We ran r2SCAN meta-GGA on NaLi$_{4}$AuO$_{4}$ (C2/m) and found that its mean atomic volume is 10 Å³ per atom.

We ran DFT (PBE) on K$_{2}$ZrSe$_{3}$ (Cmc2$_{1}$) and found that its mean atomic volume is 34 Å³ per atom.

When LuBiTe3 (P3m1) is calculated with r²SCAN+D4, the net magnetization is 0.0 μ_B/atom.

When U$_{2}$Co$_{2}$Sn (Pbam) is calculated with r2SCAN meta-GGA, the mean atomic volume is 19 Å³ per atom.

We ran G0W0 with the Bethe-Salpeter equation (from r²SCAN) on Cs$_{2}$Pt$_{3}$S$_{4}$ (Fmmm) and found that its calculated G0W0+BSE optical gap is 2.24 eV, its lowest G₀W₀-BSE excitation energy at Q = 0 is 2.33 eV and its calculated E$_{b}$ of the optical-gap exciton is 0.56 eV.

Experimentally, SrBe2(PO4)2 (strontiohurlbutite, P21/c) has a density of 3.244 g/cm³ (calculated from X-ray cell, X-ray diffraction). When SrBe$_{2}$(PO$_{4}$)$_{2}$ (P$\bar{3}$) is calculated with r2SCAN meta-GGA, the density is 3.24 g/cc, the ΔE vs. competing phases is 140 meV/atom and the energy of cohesion is 5.78 eV atom⁻¹.

We ran r2SCAN meta-GGA on HgSe (P4) and found that its net magnetization is 0.0 μ_B/atom.

When Lu$_{2}$Ir$_{3}$B$_{6}$ (Cmmm) is calculated with r2SCAN meta-GGA, the formation enthalpy is -0.7 eV atom⁻¹.